compound, system, functional, remark, result
Si(111) with an overlayer of SiO₂, "Si atom (bonded to 3 Si at 2.37 to 2.38 Å; 0.0 Å from the defect's centre; 0.3 Å into the Si from the interface) at a Si dangling bond (backed by three Si, a centre of the Pb family) (charge -1; 0.3 Å into the Si from the interface) in a stack", HSE06 ΔSCF, atoms' shifts narrowly missed their lab check; one small model of the interface; the frozen core made Si's shifts 12% too large in test molecules, ΔBE(Si 2p) vs. the interior mean of defect-free Si -1.46 eV
"SiO₂/4H-SiC (polar faces, model 3)", Si atom (bonded to 4 C at 1.85 to 1.90 Å; 1.8 Å from the defect's centre; 1.3 Å into the 4H-SiC from the interface at the C face (000-1) of 4H-SiC) at a C dangling bond (backed by three Si) (charge 0; spin moment 1 μB; 0.9 Å into the 4H-SiC from the interface at the C face (000-1) of 4H-SiC) in a stack, r²SCAN ΔSCF on HSE06 geometries, atoms' shifts narrowly missed their lab check; one small model of the interface; the mean of any spin-split line; the frozen core made Si's shifts 12% too large in test molecules, Si 2p CLS vs. the mean BE inside defect-free 4H-SiC 0.12 eV